First-principles data

DFT (PBEsol) run on Hg2SeTe (Pmmn) finished: formation energy from the elements = -0.08 eV atom⁻¹
optPBE-vdW run on InBiS2 (R-3m) finished: formation energy from the elements = -0.50 eV atom⁻¹
rev-vdW-DF2 run on SnCd4Se4Te (R3m) finished: formation energy from the elements = -0.45 eV atom⁻¹
PET-OMat-S (machine-learned potential) run on Ni8AgAl3 (P-6m2) finished: formation energy from the elements = -0.25 eV atom⁻¹
MS1 run on Cu4Cd2SiGeS8 (Amm2) (remark: doubtful: it includes the strain energy of another functional's geometry) finished: formation energy from the elements = -0.44 eV atom⁻¹
DFT (PBEsol) run on Sb6AlN3As4 (R3m) finished: formation energy from the elements = 0.25 eV atom⁻¹
SevenNet-0 (machine-learned potential) run on Sc3Ga (P63/mmc) finished: formation energy from the elements = -0.36 eV atom⁻¹
rev-vdW-DF2 run on Sn2ZrSe5Te (P3m1) finished: formation energy from the elements = -0.62 eV atom⁻¹